With harmonic transition-state theory on optB88-vdW//rev-vdW-DF2, we obtain for the reaction MoO2I2* + Si* → MoO2I* + SiI* on the Mo(110) surface (remark: the same calculation in rev-vdW-DF2 missed its lab check on barriers) a log10 of the forward rate constant in s⁻¹ (200 °C, per site at unit coverages) of -1.5, a log10 of the forward rate constant in s⁻¹ (300 °C, per site at unit coverages) of 1.1 and a log10 of the forward rate constant in s⁻¹ (400 °C, per site at unit coverages) of 2.8. Calculations on the reaction CH2CHCH2O* + O* → CH2CHCHO* + OH* on Rh(111) with harmonic transition-state theory on RPBE//rev-vdW-DF2 yield a log10 of the forward rate constant in s⁻¹ (200 °C, per site at unit coverages) of 1.6, a log10 of the forward rate constant in s⁻¹ (300 °C, per site at unit coverages) of 3.6, a log10 of the forward rate constant in s⁻¹ (400 °C, per site at unit coverages) of 5.0 and a log10 of the backward rate constant in s⁻¹ (300 °C, per site at unit coverages) of 0.8. Calculations on the reaction AlH3I* → AlH2I* + H* on Al/Sc-terminated Al3Sc(111) with harmonic transition-state theory on rev-vdW-DF2 (remark: this method missed its lab check on barriers; a pose with a barely broken bond is lower; the saddle has no imaginary mode on a rigid slab) yield a log10 of the forward rate constant in s⁻¹ (200 °C) of 12.4, a log10 of the forward rate constant in s⁻¹ (300 °C) of 12.4 and a log10 of the forward rate constant in s⁻¹ (400 °C) of 12.4. With harmonic transition-state theory on rev-vdW-DF2, we obtain for the reaction CHCHCHCH* + O* → CHCHCHC* + OH* on the Ru(0001) surface (remark: this method missed its lab check on barriers) a log10 of the forward rate constant in s⁻¹ (200 °C, per site at unit coverages) of -1.3, a log10 of the forward rate constant in s⁻¹ (300 °C, per site at unit coverages) of 1.3, a log10 of the forward rate constant in s⁻¹ (400 °C, per site at unit coverages) of 3.1 and a log10 of the backward rate constant in s⁻¹ (300 °C, per site at unit coverages) of 4.1.